{"formula": "amorphous GaZnO_x (Ga/Zn = 1/1)", "case": "O atom (bonded to 2 Ga and 1 Zn at 1.84 to 1.98 Å), melt-quench model no. 6, without defects", "xc": "r²SCAN with semicore states", "remark": "such values missed their lab check; a learned potential made the glass", "C_Q (e²qQ/h) of ¹⁷O [MHz]": 5.17}
{"formula": "amorphous InGaO_x (In/Ga = 1/1)", "case": "O atom (bonded to 3 In and 1 Ga; 2.83 Å from the defect) at an O vacancy with one H 2.1 Å away (charge -1; as H on metal; the missing O was bonded to 3 Ga; the metals nearest to the vacant site are Ga at 1.7 Å, In at 1.7 Å, Ga at 2.7 Å, Ga at 3.3 Å and Ga at 3.4 Å)", "xc": "LAK on r²SCAN geometries", "remark": "such values missed their lab check; a learned potential made the glass; metals trap two of the electrons, and in HSE06 such forms are almost never as stable as charge +1; includes a lasting rearrangement of the glass", "C_Q (e²qQ/h) of ¹⁷O [MHz]": -2.56}
{"formula": "amorphous InZnO_x (In/Zn = 1/5)", "case": "O atom (neighbours In at 2.01 Å (which has 4 O), Zn at 2.01 Å (4 O), Zn at 2.12 Å (4 O), Zn at 2.27 Å (4 O); 2.29 Å from the defect) at an O vacancy (charge 0; the missing O was bonded to 1 In and 3 Zn; nearest metals Zn at 1.7 Å, Zn at 1.9 Å, Zn at 2.0 Å, In at 2.6 Å and Zn at 3.1 Å)", "xc": "r2SCAN", "remark": "such values missed their lab check; a learned potential made the glass; it may ionize in a larger cell", "C_Q (e²qQ/h) of ¹⁷O [MHz]": -2.86, "asymmetry η_Q of the quadrupole coupling tensor": 0.56}
{"formula": "glassy Ga2O3", "case": "O atom (bonded to 3 Ga; 3.15 Å from the defect) at an O vacancy holding two H (charge +2; as one H on metal and a hydroxyl; the missing O was bonded to 3 Ga; nearest metals Ga at 1.9 Å, Ga at 2.3 Å, Ga at 2.5 Å, Ga at 2.7 Å and Ga at 2.9 Å)", "xc": "r2SCAN", "remark": "such values missed their lab check; a learned potential made the glass", "C_Q (e²qQ/h) of ¹⁷O [MHz]": 4.79, "asymmetry η_Q of the quadrupole coupling tensor": 0.69}
{"formula": "In-Ga-Zn oxide (amorphous, 3:2:1 metal atomic ratio)", "case": "O atom (bonded to 2 In and 1 Ga at 1.82 to 2.10 Å), melt-quench model no. 7, without defects", "xc": "r²SCAN with semicore states", "remark": "such values missed their lab check; a learned potential made the glass", "C_Q (e²qQ/h) of ¹⁷O [MHz]": 5.06}
{"formula": "amorphous InGaO_x (In/Ga = 2/1)", "case": "O atom (bonded to 2 In and 2 Ga; 3.42 Å from the defect) at interstitial H (charge -1; as a hydroxyl; nearest metals In at 2.4 Å, In at 2.5 Å, In at 2.5 Å, In at 2.9 Å and Ga at 3.2 Å)", "xc": "LAK on r²SCAN geometries", "remark": "such values missed their lab check; a learned potential made the glass; it may ionize in a larger cell; metals trap two of the electrons, and in HSE06 such forms are almost never as stable as charge +1; includes a lasting rearrangement of the glass", "C_Q (e²qQ/h) of ¹⁷O [MHz]": -2.15}
{"formula": "In-Ga-Zn oxide (amorphous, 2:1:3 metal atomic ratio)", "case": "O atom (bonded to 1 In and 2 Zn at 1.88 to 2.04 Å), melt-quench model no. 5, without defects", "xc": "LAK on r²SCAN geometries", "remark": "such values missed their lab check; a learned potential made the glass", "C_Q (e²qQ/h) of ¹⁷O [MHz]": 4.34}
{"formula": "In-Ga-Zn oxide (amorphous, 2:3:1 metal atomic ratio)", "case": "O atom (bonded to 1 In and 2 Ga; 3.01 Å from the defect) at an O vacancy (charge +2; the missing O was bonded to 1 In, 1 Ga and 1 Zn; nearest metals Zn at 2.3 Å, In at 2.4 Å, Ga at 2.6 Å, In at 3.0 Å and In at 3.2 Å)", "xc": "LAK on r²SCAN geometries", "remark": "such values missed their lab check; a learned potential made the glass; includes a lasting rearrangement of the glass", "C_Q (e²qQ/h) of ¹⁷O [MHz]": 4.54}
{"formula": "amorphous InZnO_x (In/Zn = 1/2)", "case": "O atom (of a hydroxyl; neighbours Zn at 2.05 Å (which has 4 O), In at 2.14 Å (5 O); H at 0.965 Å; 0.97 Å from the defect) at interstitial H (charge -1; as a hydroxyl; nearest metals Zn at 2.7 Å, In at 2.7 Å, Zn at 2.8 Å, Zn at 3.1 Å and Zn at 3.1 Å)", "xc": "LAK on r²SCAN geometries", "remark": "such values missed their lab check; a learned potential made the glass; it may ionize in a larger cell; metals trap two of the electrons, and in HSE06 such forms are almost never as stable as charge +1; includes a lasting rearrangement of the glass", "C_Q (e²qQ/h) of ¹⁷O [MHz]": -7.18, "asymmetry η_Q of the quadrupole coupling tensor": 0.75}
{"formula": "In-Ga-Zn oxide (amorphous, 1:1:4 metal atomic ratio)", "case": "O atom (bonded to 2 In and 2 Zn; 2.60 Å from the defect) at an O vacancy holding two H (charge 0; as two H on metals; the missing O was bonded to 2 In and 2 Zn; nearest metals In at 2.0 Å, Zn at 2.1 Å, Zn at 2.2 Å, In at 2.9 Å and Ga at 3.1 Å)", "xc": "LAK on r²SCAN geometries", "remark": "such values missed their lab check; a learned potential made the glass; the sign means little, as η is near 1", "C_Q (e²qQ/h) of ¹⁷O [MHz]": 2.47}
{"formula": "In-Ga-Zn oxide (amorphous, 5:1:6 metal atomic ratio)", "case": "O atom (bonded to 3 In; 3.03 Å from the defect) at an O vacancy (charge +2; the missing O was bonded to 3 In; nearest metals In at 2.1 Å, In at 2.3 Å, In at 2.4 Å, In at 3.0 Å and In at 3.2 Å)", "xc": "LAK on r²SCAN geometries", "remark": "such values missed their lab check; a learned potential made the glass", "C_Q (e²qQ/h) of ¹⁷O [MHz]": 5.38}
{"formula": "glassy In2O3", "case": "O atom (bonded to 4 In at 2.10 to 2.24 Å), melt-quench model no. 7, without defects", "xc": "LAK on r²SCAN geometries", "remark": "such values missed their lab check; a learned potential made the glass", "C_Q (e²qQ/h) of ¹⁷O [MHz]": 2.27}